- anatase (TiO2), vanadium substituting for Ti, charge 0, spin 1/2, about Cs symmetry, nucleus: Ti with 6 O at 1.90 to 1.99 Å, 3.01 Å from the atom with the most spin, mean of 2 alike: HSE06 (remark: hardly checked against measurements for such a metal) principal ⁴⁷Ti hyperfine value (smallest in size) -4.11 MHz, principal ⁴⁷Ti hyperfine value (middle in size) -4.55 MHz, principal ⁴⁷Ti hyperfine value (largest in size) -5.36 MHz, core-polarization part of the isotropic ⁴⁷Ti hyperfine coupling 0.20 MHz